Simulation summary

Compound  Space group  Theory  Bulk modulus [GPa]  observed
PtGaGe  F-43m, cubic  r²SCAN  133  -
NbMoB  Cmcm, orthorhombic  GGA-PBEsol  276  -
LaRu₂B₂  Fddd, orthorhombic  r²SCAN  177  -
Sr₃Ag₂  R-3, rhombohedral  r²SCAN  23  -
Nb₄Au  Fmmm, orthorhombic  r²SCAN  177  -
Rb₂HgSe₂  Pbam, orthorhombic  r2SCAN+rVV10  17  -
akimotoite (MgSiO₃)  R-3, rhombohedral  r²SCAN  212  bulk modulus = 212 GPa (ilmenite, 300 K)
LiCaAs  Pnma  r2SCAN+rVV10  47  -
CsInF₃  Fm-3m, cubic  r²SCAN  38  -
TcAlSi  I4mm, tetragonal  r²SCAN  206  -
TbRhGe  Pnma, orthorhombic  r²SCAN  127  -
ZrMoN  P4/nmm, tetragonal  r²SCAN  261  -
TcIr  P-6m2, hexagonal  r²SCAN  362  -
La₃BiO₆  Cmcm, orthorhombic  r²SCAN  74  -
CaYBiSe₄  Pnma, orthorhombic  r2SCAN+rVV10  56  -
BaSr₁₁Co₆Si₁₂O₄₂  P1, triclinic  r2SCAN+U  96  -
La₂Pd₃Au₄  Cmcm, orthorhombic  r²SCAN  114  -
MgCd2Se3  Imm2  r2SCAN+rVV10  53  -
tetragonal AgGaS₂  -  r2SCAN+rVV10  72  bulk modulus = 60 GPa (chalcopyrite)
SrZr₈Nb₇C₁₆  P-1, triclinic  r²SCAN  248  -
ordered Cd₀.₂Zn₀.₈Se  I-4, tetragonal  r2SCAN+rVV10  65  -
vysotskite (PdS)  -  r2SCAN+rVV10  131  -
Co₂BeSi  Fm-3m, cubic  r²SCAN  241  -
W₂Al  I4/mmm, tetragonal  r²SCAN  228  -